Pd5Ag2 (C2/c), Pb substituting for Ag, 25% Pb
functional: v2-sregTM
density of states within about 0.4 eV of the Fermi level: 1.014 states/eV per atom

tetragonal Pd₅Ag₂Te (I4mm), neutral missing tellurium atom, 32-atom cell
functional: PBEsol
density of states within about 0.4 eV of the Fermi level: 0.561 states/eV per atom

monoclinic Pd₆Cu₂Ge (C2/m), bismuth incorporated on the germanium sublattice, 1 in 4
functional: HSE06
density of states within about 0.4 eV of the Fermi level: 0.329 states/eV per atom

orthorhombic Au₄In₃Sb (Pmm2), mercury incorporated on the gold sublattice (next to 2 Au, 3 In and 4 Sb), 25% Hg
functional: WC
density of states within about 0.4 eV of the Fermi level: 0.381 states/eV per atom

hexagonal TiWMo₂Co₁₂ (P6̄m2), tantalum incorporated on the molybdenum sublattice, 1 in 6
functional: HSE06
density of states within about 0.4 eV of the Fermi level: 0.435 states/eV per atom

orthorhombic MnSn₄ (Fmmm)
functional: r²SCAN
density of states within about 0.4 eV of the Fermi level: 0.450 states/eV per atom
largest spin moment on one atom: 3.224 μB

tetragonal Ti₃Ta₂NbRu₆ (P4mm), neutral ruthenium-on-titanium antisite defect (site 3 of 3), 24-atom cell
functional: PBEsol
density of states within about 0.4 eV of the Fermi level: 0.887 states/eV per atom

CaYNi2As2 (P63/mmc), neutral Y vacancy, 36-atom cell
functional: AM05
density of states within about 0.4 eV of the Fermi level: 0.649 states/eV per atom

SrPdSb (I41md), Ca substituting for Sr, 1 in 10
functional: r²SCAN
density of states within about 0.4 eV of the Fermi level: 0.419 states/eV per atom

orthorhombic Hf₈Zn₁₁GaAl₁₂ (Fmmm)
functional: AM05
remark: doubtful: the average over energy may be far from the value at the Fermi level itself, and can even change the other way
density of states within about 0.4 eV of the Fermi level: 0.281 states/eV per atom

rhombohedral Mg₂IrAl₃ (R3̄m)
functional: rev-vdW-DF2
density of states within about 0.4 eV of the Fermi level: 0.346 states/eV per atom

tetragonal Rh₅PdSe₈ (I4̄m2), neutral missing rhodium atom (4-fold site), 28-atom cell
functional: r²SCAN
density of states within about 0.4 eV of the Fermi level: 0.553 states/eV per atom

TiTa2WN4 (P3m1)
functional: LDA
density of states within about 0.4 eV of the Fermi level: 0.257 states/eV per atom

orthorhombic La₂Pt₃NiSi₄ (C222), germanium incorporated on the silicon sublattice (site 2 of 3), 1 in 12
functional: r²SCAN
density of states within about 0.4 eV of the Fermi level: 0.507 states/eV per atom

ε-TiO
functional: HSE12s
density of states within about 0.4 eV of the Fermi level: 0.078 states/eV per atom

hexagonal Ti₄AuN₃ (P6₃/mmc), chlorine incorporated on the nitrogen sublattice (site 1 of 2), 16.7% Cl
functional: HSE06
density of states within about 0.4 eV of the Fermi level: 0.402 states/eV per atom